r2SCAN meta-GGA run on a-InZnO (In:Zn = 1:2), O atom (bonded to 1 In and 3 Zn; 3.06 Å from the defect) at an O vacancy (charge +2; the missing O was bonded to 2 In and 2 Zn; nearest metals Zn at 2.3 Å, Zn at 2.3 Å, In at 2.7 Å, In at 3.0 Å and Zn at 3.0 Å) (remark: not checked against measurements; a learned potential made the glass; without the cell's charged background, about 0.2 eV higher per unit of positive charge; with the core hole its sign may differ) finished: initial-state contribution to the O 1s binding energy shift from the average over O atoms in the defect-free film = -0.07 eV, O 1s binding energy shift in the initial-state approximation, relative to the same atom without the defect = 0.04 eV
r2SCAN meta-GGA run on TiSi2 (Fddd), interstitial S atom (S_i), kick-out configuration with S on the Si site, in equilibrium with 1 bar S2, provided no compound precipitates (remark: not checked against measurements; the lowest interstitial has a host atom off its site, which may take a high barrier to reach) finished: base-10 logarithm of the solid solubility of sulfur at 800 °C in atoms per matrix atom = -12.1
DD-r2SCAN run on monoclinic ZrO2 (P21/c), Ti on Zr's site, net spin 0 μB at charge 0 and 1 μB at charge -1 (remark: such values missed their lab check) finished: vertical transition energy for radiative electron capture, initial charge state 0 = 0.91 eV, Franck-Condon photoionization energy for electron release from charge -1 = 3.04 eV
LC-ωPBE-D3(BJ)/SMD//B3LYP-D4 run on the aqueous cleavage of the Sn-O bond of Sn(OH)3-OSn(OH)3 (a cluster model of SnO2) by H3PO4, no further explicit waters, etchant at 1 mol/L, a path on which the metal first binds the new group (remark: this method missed its lab check; the metal has fewer neighbors than in many solids, so may react far more easily than its film; the metal may hold too few waters; ωB97M-V's barriers on metals are below measured ones; forms with a further bridge, which can be much lower, were left out) finished: overall free-energy barrier ΔG‡ (25 °C, largest climb from the reactants or any earlier minimum) = 47.8 kJ mol⁻¹, base-10 logarithm of the per-bond Eyring rate in s⁻¹ at 25 °C and an etchant concentration of 1 mol L⁻¹ = 4.4